r²SCAN predicts that a sheet of In3Se2S (+0.5% biaxial strain in its plane) has a strain energy of 0.365 meV atom⁻¹ and an avg. in-plane σ2D (tension > 0) of 0.377 N/m.

GGA-PBEsol gives trigonal Li₂ClBr [#156] (+2% biaxial strain in the (0001) plane) a strain energy of 1.685 meV atom⁻¹ and a half-trace of the in-plane stress tensor (compression negative) of 0.585 GPa.

PET-OMat-S (machine-learned potential) predicts that ε-FeSi-type NiSi (+2% biaxial strain in the (001) plane) has a strain energy of 4.333 meV atom⁻¹ and a half-trace of the in-plane stress tensor (compression negative) of 3.192 GPa.

Tersoff (force field) predicts that GaN (+2% biaxial strain in the (0001) plane) has a strain energy of 11.64 meV atom⁻¹ and a half-trace of the in-plane stress tensor (compression negative) of 8.012 GPa.

PET-OMat-S (machine-learned potential) predicts that B2 VMn (-1% biaxial strain in the (001) plane) has a strain energy of 3.790 meV atom⁻¹ and a half-trace of the in-plane stress tensor (compression negative) of -5.173 GPa.

SevenNet-0 (machine-learned potential) gives Fe3TeO6 [R3] (+0.75% uniaxial strain along [0001]) a strain energy of 0.205 meV atom⁻¹ and a tension-positive uniaxial stress of 0.753 GPa.

GGA-PBEsol predicts that hexagonal YAgGe [#189] (-1% uniaxial strain along [11-20]) has a strain energy of 0.790 meV atom⁻¹ and a tension-positive uniaxial stress of -1.301 GPa.

SevenNet-0 (machine-learned potential) gives orthorhombic CdZnSSe [#25] (-1.6% biaxial strain in the (001) plane) a strain energy of 2.062 meV atom⁻¹ and a half-trace of the in-plane stress tensor (compression negative) of -0.845 GPa.